Simulation summary

Bi3SbTe6 (space group R-3m), H_{Te} center, an ordered alloy, on the 6c site with 3 Bi neighbours at a mean 3.07 Å
functional: r2SCAN+rVV10
Bader charge of the H atom in charge state +1: -0.35 e
Bader charge of the H atom in charge state -3: -0.28 e

rhombohedral bismuth(III) telluride, H_{Te} center, on the 6c site with 3 Bi + 2 Te neighbours at a mean 3.36 Å
functional: r2SCAN+rVV10
Bader charge of the H atom in charge state +1: -0.34 e
Bader charge of the H atom in charge state -3: -0.28 e